Calculated properties

Crystal  Symmetry  System  Theory  Remark  Result
Te-site-doped CdTe (F-43m) with 9.0×10²⁰ N atoms per cm³ (6.25% of that sublattice)  -  periodic array of neutral dopants, at the undoped r2SCAN+rVV10 lattice, no spin-orbit coupling  TASK on r2SCAN geometries  not checked against measurements  hole Fermi energy Ev − EF of the undoped host at equal hole density in the rigid-band approximation 0.199 eV; D(EF) for rigid bands of the pure host at matched hole density 7.1e+21 per eV per cm³
Al(N(CH3)2)2Cp adsorbed on Ni2Al3(10-11) with Al termination  -  -  optB88-vdW//rev-vdW-DF2  the same calculation in rev-vdW-DF2 missed its lab check on binding energies; an adsorbate's ring lies on the surface, and has nearly left its metal  Gibbs adsorption energy within the harmonic approximation at 200 °C and 10 Pa -1.64 eV; Gibbs adsorption energy within the harmonic approximation at 300 °C and 10 Pa -1.27 eV; Gibbs adsorption energy within the harmonic approximation at 400 °C and 10 Pa -0.90 eV
(010) β-Ga2O3 hydroxylated to 5.8 bridging and 5.8 terminal OH/nm²  -  surface Ga atom (bonded to 4 O, and to F of the adsorbate; 1.9 Å below the adsorbate-free surface's top heavy atom) beside reacted HF (split into F (on Ga) and H2O (with OH from the slab, with no bond to the surface)), coverage 0.73 per nm²  HSE06 ΔSCF on r2SCAN+rVV10 geometries  its lab check passed, but had no case like this; its calibration, in a metal, may not carry over; other products may be lower  Ga 2p3/2 BE (vs. E_vac of the adsorbate-free surface, one-point calibration to experiment) 1123.03 eV
bixbyite diindium trioxide  Ia-3  Te-for-O substitution, net spin 0 μB at charge +6 and 1 μB at charge +5, in a metastable form at charge +6  HISS  it has rearranged away from the named sites; a lower state was found; one charge is never the lowest (negative U); an unsure charge correction; one vibration describes it poorly; the host also self-traps holes; such barriers missed their lab check, and real ones can be far lower  classical hole capture barrier at charge +5 from the configuration coordinate diagram 0.01 eV
amorphous In-Ga-Zn oxide (In:Ga:Zn = 1:1:2)  -  In atom (with a share of the trapped electrons; neighbours O at 2.13, 2.18, 2.24 and 2.39 Å; nearest metal Ga at 2.73 Å; 1.68 Å from the defect) at an O vacancy (charge 0; the missing O was bonded to 2 In and 1 Ga; nearest metals Ga at 1.5 Å, In at 1.7 Å, In at 2.2 Å, Ga at 3.3 Å and Ga at 3.5 Å)  r²SCAN  a learned potential made the glass  number of s electrons gained within the atom's sphere on introducing the defect 0.12
Mg at the Σ3 (111)[1-10] symmetric tilt grain boundary in bcc W  -  substituting for W, 2.87 solute atoms per nm²  PBEsol + Landauer transport  the same calculation in r2SCAN missed its lab check on pure metals' clean boundaries; the functionals differ widely on the added resistance; may not be converged  RA_doped − RA_clean -0.1 fΩ m²; RA product 1.31 fΩ m²; electron reflection coefficient R (mean) 55.0 %; G/A (Landauer) 0.4186 ×10¹⁵ S/m²
antiparallel CdCl2/HfSe2 heterobilayer with AbC BaC stacking (CdCl2 on top)  -  sites lettered from the bottom, anions in capitals, strained to a common lattice  optB86b-vdW  not checked against measurements  theoretical electronic band gap 0.58 eV
SiH2I2 adsorbed on Ni-terminated δ-Ni2Si(100) (axes b < a < c) precovered with 5.7 CO per nm²  -  1.05 nm² cell  RPBE//rev-vdW-DF2  the same calculation in rev-vdW-DF2 missed its lab check on clean surfaces; the layer rearranges into a higher form than its reference, and a lower one may exist; it may split as it lands; an adsorbate has partly split; an adsorbed state may be short-lived  adsorption energy penalty vs. the clean surface (positive = weaker binding) 1.26 eV
CaMgSi2O6 in the amorphous state  -  reaction Ca-O + NH3 → Ca-NH2 + H-O of one molecule with one Ca-O bond, at one 2.44 Å bond picked as typical, with the attacked Ca bonded to 5 O, and the leaving O to 1 Si, 1 Mg and 2 Ca at angles of 90°, 95° and 123° to the bond, in the product  r2SCAN+rVV10  a learned potential made the glass; other bonds change too  Bader atomic charge Q of the attacked calcium centre 1.65 e; q_Bader(leaving O) -1.55 e; Bader effective charge of the N atom originating from the molecule -1.51 e; Bader charge of the transferred hydrogen 0.64 e
Os monomer on Al(111)  -  -  r2SCAN+rVV10  it's partly embedded in the top layer  nearest-neighbour distance to Al at the preferred adsorption site 2.30 Å; adatom z coordinate at its ground-state site, with the clean surface's topmost atom at z = 0 0.94 Å; Hirshfeld spin moment (absolute value) of the adsorbed atom at its global-minimum adsorption site 0.00 μB
reaction H2O* → OH* + H* on Si-terminated IrSi(011) (axes b < a < c) precovered with 15.3 Si per nm²  -  1.57 nm² cell  optB88-vdW//rev-vdW-DF2  the same calculation in rev-vdW-DF2 missed its lab check on clean surfaces' barriers; the layer is metastable  transition-state level on the energy profile, with the gas-phase reactant as zero -0.22 eV; transition-state energy relative to that on the clean surface, both referenced to the gas phase 0.21 eV
free-standing wz-AlN(0001) (bulk space group P6_3mc, thickness of 6 cation layers)  -  2×2 cell, with 4 × (OH⁻ added on the positive face and H⁺ added on the negative face) per 33 Å² cell  r2SCAN on r2SCAN+rVV10 geometries  not checked against measurements; unsure, as the film's gap is nearly or fully closed in r2SCAN+rVV10; includes the effect of the field from its faces' net charge; the bare film is only metastable  E_ads per charge pair put on the faces of the bare film by taking up H2O (negative if favourable) -4.287 eV
Si(100)-2×1 with the dangling bond of every dimer atom saturated by one H  -  etch step (*Si)SiI3 → *SiI + SiI2(g) (SiI2 leaving; once the site has reacted with 2 HI), 1.18 nm² cell  r2SCAN+rVV10  may include the relief of strain in an etched pit  Si–I distance of the newly created bond at the product geometry 2.54 Å
freestanding ZrO2 membrane with (101) faces and 6 cation layers, derived from the tetragonal P42/nmc polymorph  -  indexed on a 3.6 × 3.6 × 5.2 Å cell, bare, doped with 1 N for O and 1 F for O per 45 Å² cell, dopants in the outermost cation layer  r2SCAN on r2SCAN+rVV10 geometries  not checked against measurements  N dopant solution energy vs. HF and NH3 taken in and H2O expelled 0.977 eV per N; vacuum-level step change ΔΔE_vac (doped minus undoped, dopant side minus opposite side) -0.24 eV
P in-diffusion at Al-terminated RuAl(100)  -  1.4 P atoms/nm², from its most stable site on the surface to that 2.15 to 4.3 Å deep  r2SCAN+rVV10 on rescaled rev-vdW-DF2 geometries  not checked against measurements; the saddle leads to a state with a displaced host atom  overall ΔE‡ (no ZPE correction) 4.39 eV
amorphous In-Ga-Zn oxide (In:Ga:Zn = 1:4:1)  -  O atom (of a hydroxyl; neighbours Ga at 1.97 Å (which has 4 O), Ga at 2.04 Å (4 O), Zn at 2.09 Å (4 O); H at 1.002 Å; 1.0 Å from the defect) at interstitial H (charge -1; as a hydroxyl; nearest metals Ga at 2.3 Å, Zn at 2.6 Å, Ga at 2.6 Å, In at 2.8 Å and Zn at 2.9 Å)  r²SCAN  such values missed their lab check; a learned potential made the glass; metals trap two of the electrons, and in HSE06 such forms are almost never as stable as charge +1; includes a lasting rearrangement of the glass  ¹⁷O QCC (C_Q) -4.37 MHz; asymmetry parameter of the nuclear quadrupole interaction 0.79
gaseous Ti(OtBu)4  -  name: tetrakis(tert-butoxo)titanium  G0W0@ωB97X-D3(BJ)//ωB97X-D3(BJ)  not checked against measurements  EB of occupied level 1 (numbered from the HOMO, degenerate levels grouped) 9.4 eV; EB of occupied level 2 (numbered from the HOMO, degenerate levels grouped) 9.6 eV; EB of occupied level 3 (numbered from the HOMO, degenerate levels grouped) 10.1 eV; EB of occupied level 4 (numbered from the HOMO, degenerate levels grouped) 10.4 eV; EB of occupied level 5 (numbered from the HOMO, degenerate levels grouped) 10.7 eV; EB of occupied level 6 (numbered from the HOMO, degenerate levels grouped) 12.2 eV
free-standing wz-ZnO(0001) (bulk space group P6_3mc, thickness of 6 cation layers)  -  bare  r2SCAN+rVV10  not checked against measurements; the relaxation didn't fully converge; it may have no barrier to the lower form; only metastable  mean bond length of oxygen with 4 cation neighbours on the positively polarised face 1.96 Å; mean Bader charge of 4-coordinate oxygen at the positively polarised face -1.28 e
the first transition state in the aqueous cleavage of the Ti-O bond of Ti(OH)3-OTi(OH)3 (a cluster model of TiO2) by H3PO4  -  1 further explicit water, etchant at 1 mol/L, a path on which the metal first binds the new group; at this point: Ti-O forms  B3LYP-D4/C-PCM  -  Ti–O distance to the leaving group 1.825 Å; magnitude of the imaginary vibrational frequency 85 cm⁻¹; forming Ti–O bond distance 2.891 Å; angle between the forming bond and the leaving-group bond 80 deg
amorphous InGaZnO_x (In/Ga/Zn molar ratio 5/1/6)  -  O atom (bonded to 1 In, 1 Ga and 2 Zn; 2.99 Å from the defect) at an O vacancy (charge +2; the missing O was bonded to 1 In, 1 Ga and 2 Zn; nearest metals Zn at 1.9 Å, Zn at 2.2 Å, Ga at 2.4 Å, In at 2.6 Å and Zn at 3.1 Å)  r²SCAN  such values missed their lab check; a learned potential made the glass  ¹⁷O QCC (C_Q) -1.81 MHz; asymmetry parameter of the nuclear quadrupole interaction 0.40
(111) surface of palladium carrying 3.8 F per nm² on the terrace  -  etch step *PdF + *F → PdF2(g) (the Pd is an adatom, and takes F from the terrace), 1.05 nm² cell  rev-vdW-DF2//r2SCAN+rVV10  not checked against measurements; its electronic state is in doubt; the saddle may be that of another motion  activation energy barrier 0.00 eV; backward barrier from the adsorbed product state 0.86 eV
ruthenium monosilicide (RuSi)  Pm-3m  in uniaxial strain normal to (110), lateral lattice held  r²SCAN  not checked against measurements; in r2SCAN an instability sets in before the peak  theoretical strength σth without Poisson contraction (uniaxial strain, first Cauchy stress peak) 36.7 GPa; engineering strain at the peak of the tensile stress–strain curve 21 %; ideal strength normalized by the longitudinal modulus 0.088
Pb adatom on free-standing h-BN monolayer containing a four-atom nanopore (one N and its three nearest neighbours) with O in place of its 6 rim atoms  -  where it lands, in a periodic sheet of 68 atoms  r2SCAN+rVV10  -  absolute HOMO level on the vacuum scale, atom side -3.52 eV; ε_LUMO relative to E_vac on the atom's side -2.36 eV
amorphous GeS2  -  reaction S-S + NH3 → S-NH2 + H-S of one molecule with one S-S bond, at one 2.06 Å bond picked as typical, with the attacked S bonded to 1 S and 1 Ge, and the leaving S to 1 S and 1 Ge at an angle of 94° to the bond  r2SCAN on r2SCAN+rVV10 geometries  not checked against measurements; a learned potential made the glass; other bonds change too; includes a lasting rearrangement of the glass  energy of the unreacted molecule adjacent to the bond vs. the isolated molecule and guest-free glass -0.09 eV
gaseous FeCpEt(CO)2⁻  -  doublet, anion of: dicarbonyl(cyclopentadienyl)(ethyl)iron  ωB97X-D3(BJ)  -  Hirshfeld α − β electron population of the cyclopentadienyl ligand 0.12; Hirshfeld spin population summed over the atoms of the ethyl ligand -0.04; min. Hirshfeld spin pop., single carbonyl ligand -0.04; highest Hirshfeld spin population on one carbonyl ligand 0.12
Al2O3/Al0.25Ga0.75N(0001)  -  Al atom (bonded to 3 N at 1.87 to 1.93 Å; 1.9 Å from the defect's centre; 3.5 Å into the Al0.25Ga0.75N from the interface at the Ga face (0001) of Al0.25Ga0.75N) at an N vacancy (charge 0; spin moment 1 μB; 4.0 Å into the Al0.25Ga0.75N from the interface at the Ga face (0001) of Al0.25Ga0.75N) in a stack  PBEsol ΔSCF on HSE06 geometries  atoms' shifts narrowly missed their lab check; one small model of the interface; the glass has partly ordered; the frozen core made Al's shifts 12% off in test molecules  initial-state part of the defect-induced Al 2p BE shift (same atom, with vs. without the defect) 0.66 eV
B1 magnesium monoxide  -  B–vacancy complex (B_Mg–V_O), charge +1, atom: O with 1 B at 1.43 Å and 4 Mg at 2.15 to 2.25 Å, 1.4 Å from the defect  r²SCAN  -  ground-state q_Bader(O) -1.68 e; shift in the QTAIM atomic charge of O from its value in the defect-free crystal -0.01 e
4H-carborundum  -  Be–Cl complex (Be_Si–Cl_C), in its lowest form at each charge  HSE  its two charges lie on unlike sites or axes; not checked against measurements  CTL (+1/0) referenced to the valence band edge, cell volume changed hydrostatically by -1.5% 2.572 eV; CTL (+1/0) referenced to the valence band edge, cell volume changed hydrostatically by +1.5% 2.514 eV; (+1/0) charge transition level above the VBM at -2% biaxial strain in the (001) plane 2.525 eV; (+1/0) charge transition level above the VBM at +2% biaxial strain in the (001) plane 2.359 eV; (+1/0) charge transition level above the VBM at -1% strain under uniaxial stress along [100], most favorable defect orientation 2.477 eV; (+1/0) charge transition level above the VBM at +1% strain under uniaxial stress along [100], most favorable defect orientation 2.482 eV
rutile TiO2 supercell (16 formula units) with 1 Ce substituting for Ti  -  stress-free, space group Fmm2, the ideal rutile cell's axes a ≤ b  DFT-LDA  the same calculation in r2SCAN+rVV10 missed its lab check; the rutile cell can't hold a distortion that may lower it; functionals disagree on how polar it is; the cell is polar, so this may be a frozen ferroelectric's response; its symmetry isn't settled; undoped rutile TiO2 comes out much too soft  soft-mode frequency (E ∥ a) -14 cm⁻¹; soft-mode frequency (E ∥ b) -14 cm⁻¹; frequency of the c-polarised soft phonon 22 cm⁻¹; relative contribution of the soft mode to the lattice dielectric constant along a 0.86; relative weight of the soft mode in the phonon part of the permittivity (E ∥ b) 0.86; soft-mode share of the c-axis lattice permittivity 0.90
La2Si2O7 in the amorphous state  -  reaction Si-O + CH3OH → Si-OCH3 + H-O of one molecule with one Si-O bond, at one 1.63 Å bond picked for a low transition state and for a low product, with the attacked Si bonded to 4 O, and the leaving O to 1 Si and 2 La at angles of 100° and 130° to the bond  r2SCAN+rVV10  a learned potential made the glass; other bonds change too; the highest of 2 saddles; includes a lasting rearrangement of the glass  ZPE correction to the barrier measured from the separated reactants (free gas and empty glass) -0.03 eV
V_N defect in the interface region of Si3N4 on GaN(1-100)  -  0.5 Å into the GaN from interface 2, at a site bonded to 3 Ga + 1 Si  TASK  one site in one model; a metastable level in HSE06; includes a wider rearrangement of the stack; not converged with the cell's size; the same calculation in HSE06 missed its lab check  Et − Ev (+2/+1), GaN 0.03 eV
reactant adduct in the vapor-phase protolysis step MoH3Cl + H2 → MoH4 + HCl  -  triplet  PBE0-D3(BJ)//ωB97X-D3(BJ)  not checked against measurements  enthalpy at 298 K with respect to the infinitely separated reactants -51.2 kJ/mol